Ag6Ta5TeF36 (Pm, no. 6)
functional: r2SCAN
density ρ: 5.57 g/cm^3
energy above the convex hull of competing phases: 13 meV per atom
atomization energy per atom: 4.65 eV per atom

VCo2B4 (Immm), (121) surface, no spin
functional: r2SCAN
electron work function: 5.04 eV